Computed values

[r²SCAN] SrRu₂Ge₂B (P4/mmm, No. 123): closest Ru–B contact distance = 2.09 Å, closest Ru–Ge contact distance = 2.58 Å, closest Sr–B contact distance = 2.84 Å
[r²SCAN] Sc₂NiGe (P2₁/m, No. 11): closest Ni–Ge contact distance = 2.52 Å, closest Sc–Ni contact distance = 2.67 Å